Calculated properties

formula; symmetry; theory; C44 [GPa]; C55 [GPa]; C66 [GPa]; C14 [GPa]; C15 [GPa]; C16 [GPa]
C20H14ClN; P-1; r2SCAN+rVV10; 2.8; 3.8; 8.4; -0.2; -0.5; 1.6